Simulation summary

We ran vdW-DF-C09 on Ga3P2Sb (space group P3m1) and found that its mean density of states in a window of roughly ±0.2 eV centred on E_F is 0.029 states/eV per atom. We ran PBE+D3(BJ) on an ultrathin sheet of TiOBr (space group Pmmn, No. 59) (1 layer) and found that its mean density of states in a window of roughly ±0.2 eV centred on E_F is 0.530 states/eV per atom. We ran DFT-PBEsol on the (100) face of Ta2Se (space group P4/nmm, No. 129) (8.4 Å film) and found that its mean density of states in a window of roughly ±0.2 eV centred on E_F is 0.965 states/eV per atom. We ran DFT-PBE on the (100) face of RhGe (space group Pnma, No. 62) (5.7 Å film) (remark: doubtful) and found that its mean density of states in a window of roughly ±0.2 eV centred on E_F is 0.609 states/eV per atom. When the (010) surface of ZrTiSi2 (space group P21/m) (7.4 Å film) is calculated with DFT-PBEsol, the mean density of states in a window of roughly ±0.2 eV centred on E_F is 0.588 states/eV per atom. When the (100) face of HfNi2Si2 (space group I4/mmm, No. 139) (3.7 Å film) is calculated with DFT (r2SCAN), the mean density of states in a window of roughly ±0.2 eV centred on E_F is 0.520 states/eV per atom. When the (11-20) face of PdNiAl3 (space group P3m1, No. 156) (8.1 Å film) is calculated with DFT (LDA), the mean density of states in a window of roughly ±0.2 eV centred on E_F is 0.387 states/eV per atom. We ran LDA (VWN) on an ultrathin sheet of TiS2 (space group P-3m1, No. 164) (2 layers) (remark: doubtful) and found that its mean density of states in a window of roughly ±0.2 eV centred on E_F is 0.163 states/eV per atom. When TiNiSi4 (space group R-3m, No. 166) is calculated with DFT-PBEsol, the mean density of states in a window of roughly ±0.2 eV centred on E_F is 0.344 states/eV per atom. When the (100) face of Ta2WMo2 (space group C2/m, No. 12) (6.5 Å film) is calculated with DFT-PBEsol, the mean density of states in a window of roughly ±0.2 eV centred on E_F is 1.188 states/eV per atom. We ran WC on the (111) face of L12 Au3Cu (4.6 Å film) (remark: doubtful) and found that its mean density of states in a window of roughly ±0.2 eV centred on E_F is 0.320 states/eV per atom. We ran DFT-PBE on the (110) face of MoB4 (space group Immm, No. 71) (5.1 Å film) and found that its mean density of states in a window of roughly ±0.2 eV centred on E_F is 0.401 states/eV per atom. When a (110) slab of Mo (about 9 Å thick, with Fe for the outermost Mo) is calculated with DFT-PBEsol, the mean density of states in a window of roughly ±0.2 eV centred on E_F is 1.060 states/eV per atom, the spin polarisation in the vicinity of the Fermi level is -20.55 % and the maximum spin magnetic moment on a single atom is 2.584 Bohr magnetons. We ran DFT (LDA) on the (111) face of fcc Sc (8.1 Å film) and found that its mean density of states in a window of roughly ±0.2 eV centred on E_F is 1.979 states/eV per atom. We ran DFT-PBEsol on the (10-10) surface of Mg2PtSi (space group P63/mmc) (3.7 Å film) and found that its mean density of states in a window of roughly ±0.2 eV centred on E_F is 0.490 states/eV per atom. When the (100) face of WMoSi4 (space group C2/m, No. 12) (11.8 Å film) is calculated with DFT-PBE, the mean density of states in a window of roughly ±0.2 eV centred on E_F is 0.427 states/eV per atom. When the (100) face of Cu3Sn (space group Pmmn, No. 59) (8.7 Å film) is calculated with DFT (LDA), the mean density of states in a window of roughly ±0.2 eV centred on E_F is 0.309 states/eV per atom. We ran BLYP on the (11-20) face of L11 NiCu (4.9 Å film) and found that its mean density of states in a window of roughly ±0.2 eV centred on E_F is 1.240 states/eV per atom, its spin polarisation in the vicinity of the Fermi level is -67.26 % and its maximum spin magnetic moment on a single atom is 0.480 Bohr magnetons. When the (001) face of ε-FeSi-type NiSi (8.9 Å film) is calculated with DFT (LDA), the mean density of states in a window of roughly ±0.2 eV centred on E_F is 0.295 states/eV per atom. When the (010) face of Ta2AsP (space group Imm2, No. 44) (6.8 Å film) is calculated with DFT-PBEsol, the mean density of states in a window of roughly ±0.2 eV centred on E_F is 0.528 states/eV per atom. We ran DFT (r2SCAN) on the (111) face of CaF2-type NiSi2 (18.7 Å film) and found that its mean density of states in a window of roughly ±0.2 eV centred on E_F is 0.285 states/eV per atom. When the (11-20) face of MoP (space group P-6m2, No. 187) (6.5 Å film) is calculated with DFT-PBEsol, the mean density of states in a window of roughly ±0.2 eV centred on E_F is 0.761 states/eV per atom. When the (110) face of CoNiAl2 (space group P4/mmm, No. 123) (4.0 Å film) is calculated with RPBE, the mean density of states in a window of roughly ±0.2 eV centred on E_F is 0.816 states/eV per atom. When the (10-10) face of NiAs-type PtSn (space group P6_3/mmc, No. 194) (7.1 Å film) is calculated with DFT-PBEsol, the mean density of states in a window of roughly ±0.2 eV centred on E_F is 0.514 states/eV per atom. When the (110) face of RuNiAl2 (space group P4/mmm, No. 123) (8.4 Å film) is calculated with RPBE, the mean density of states in a window of roughly ±0.2 eV centred on E_F is 0.537 states/eV per atom. We ran vdW-DF on the (111) face of Ru2P (space group Fm-3m, No. 225) (6.3 Å film) and found that its mean density of states in a window of roughly ±0.2 eV centred on E_F is 1.457 states/eV per atom. We ran DFT-PBEsol on the (100) face of SrSnP (space group P4/nmm, No. 129) (6.5 Å film) and found that its mean density of states in a window of roughly ±0.2 eV centred on E_F is 0.254 states/eV per atom. When the (110) face of Fe2CoNi (space group Pmmm, No. 47) (4.0 Å film) is calculated with DFT-PBEsol, the mean density of states in a window of roughly ±0.2 eV centred on E_F is 1.021 states/eV per atom, the spin polarisation in the vicinity of the Fermi level is -60.53 % and the maximum spin magnetic moment on a single atom is 2.765 Bohr magnetons. When the (0001) face of hcp Cu (8.2 Å film) is calculated with DFT-PBEsol, the mean density of states in a window of roughly ±0.2 eV centred on E_F is 0.363 states/eV per atom. We ran DFT-PBEsol on the (100) surface of Mg2Cu2SnSb (space group Pmn21) (8.7 Å film) and found that its mean density of states in a window of roughly ±0.2 eV centred on E_F is 0.375 states/eV per atom. When the (10-10) face of epsilon-TaN (space group P-62m, No. 189) (16.4 Å film) is calculated with AM05, the mean density of states in a window of roughly ±0.2 eV centred on E_F is 0.236 states/eV per atom. We ran DFT (r2SCAN) on a (111) slab of Ag (about 12 Å thick, with Au for the outermost Ag) and found that its mean density of states in a window of roughly ±0.2 eV centred on E_F is 0.280 states/eV per atom.